Calculated properties

| compound | space group | case | method | remark | result |
|---|---|---|---|---|---|
| 4H-SiC | - | Be dopant on a Si site (Be_Si), Si_h site, net magnetic moment 1 μB when the charge is -1 and 0 μB when it is -2 | r2SCAN + one-dimensional multiphonon theory with HSE06 coupling | such values missed their lab check badly, and real capture can be far faster | direct multiphonon capture cross-section at 300 K (electron capture at charge -1) 2.2e-21 cm² |
| monoclinic HfO2 | P21/c | F on O's site, on the O site with 3 Hf neighbours at a mean 2.08 Å, net spin 1 μB at charge 0 and 0 μB at charge -1 | HSE06 + one-dimensional multiphonon theory | near or past the s-wave limit, so it only shows fast capture; such values missed their lab check badly, and real capture can be far faster | direct multiphonon capture cross-section at 300 K (electron capture at charge 0) 4.1e-16 cm²; direct multiphonon capture cross-section at 150 K (electron capture at charge 0) 5.1e-17 cm²; direct multiphonon capture cross-section at 450 K (electron capture at charge 0) 1.1e-15 cm²; direct multiphonon capture coefficient at 300 K (electron capture at charge 0) 3.9e-09 cm³/s; activation energy of the capture cross-section near 300 K (electron capture at charge 0) 0.07 eV |
| β-Si3N4 | - | P dopant on a N site (P_N), on N bonded to 3 Si at 1.73 Å on average, magnetization 0 μB per cell at charge +2 and 1 μB per cell at charge +1 | r2SCAN + one-dimensional multiphonon theory with HSE06 coupling | one charge is never the lowest (negative U); such values missed their lab check badly, and real capture can be far faster | direct multiphonon capture cross-section at 300 K (hole capture at charge +1) 1.5e-19 cm² |
| zinc-blende SiGe | F-43m | Ni dopant on a Si site (Ni_Si), alloy with ordered site occupancy, spin-only moment 1 μ_B at charge state -1, 2 μ_B at charge state -2 | HISS + one-dimensional multiphonon theory with HSE06 coupling | the spin is unsure; the carrier changes its orbital on the way; other routes probably dominate; such values missed their lab check badly, and real capture can be far faster | direct multiphonon capture cross-section at 300 K (electron capture at charge -1) 4.6e-24 cm² |
| CuAu-type InGaAs2 | - | In-on-As antisite defect (In_As), total spin moment of 1 μB in the +1 charge state and 0 μB in the 0 charge state | HISS + one-dimensional multiphonon theory with HSE06 coupling | from an extrapolated curve; such values missed their lab check badly, and real capture can be far faster | direct multiphonon capture cross-section at 300 K (hole capture at charge 0) 3.1e-14 cm² |
| wurtzite AlN | P6_3mc | N-on-Al antisite defect (N_Al), spin-polarized, total moment 2 μB at charge state -2 and 1 μB at charge state -3, not the lowest-energy structure but a metastable one at charge state -3 | DD-r2SCAN + one-dimensional multiphonon theory with HSE06 coupling | such values missed their lab check badly, and real capture can be far faster | direct multiphonon capture cross-section at 300 K (electron capture at charge -2) 7.3e-19 cm² |
| InGaZnO4 | P2/m | W dopant on an In site (W_In), ordered-cation cell, In site, coordination number 6 (O), d_avg = 2.19 Å, M = 1 μB (q = +2), M = 2 μB (q = +1) | r2SCAN + one-dimensional multiphonon theory with HSE06 coupling | one charge would lose its carrier to a band; such values missed their lab check badly, and real capture can be far faster | direct multiphonon capture cross-section at 300 K (hole capture at charge +1) 1.4e-22 cm² |
| diamond cubic Si | - | Pt–Zn complex (Pt_Si–Zn_Si), total spin moment of 0 μB in the 0 charge state and 1 μB in the -1 charge state | DD-r2SCAN + one-dimensional multiphonon theory with HSE06 coupling | from an extrapolated curve; such values missed their lab check badly, and real capture can be far faster | direct multiphonon capture cross-section at 300 K (electron capture at charge 0) 1.3e-15 cm² |
| wurtzite GaN | P63mc | interstitial N, net spin 1 μB at charge +2 and 2 μB at charge +1 | r2SCAN + one-dimensional multiphonon theory with HSE06 coupling | one charge would lose its carrier to a band; other routes probably dominate; such values missed their lab check badly, and real capture can be far faster | direct multiphonon capture cross-section at 300 K (electron capture at charge +2) 6.2e-22 cm² |
| alpha-quartz SiO2 | P3_221 | Pt dopant on a Si site (Pt_Si), total spin moment of 1 μB in the +1 charge state and 2 μB in the 0 charge state | r2SCAN + one-dimensional multiphonon theory with HSE06 coupling | the spin is unsure; a lower electronic state was found; depends on where the coupling is taken; such values missed their lab check badly, and real capture can be far faster | direct multiphonon capture cross-section at 300 K (hole capture at charge 0) 3.2e-15 cm² |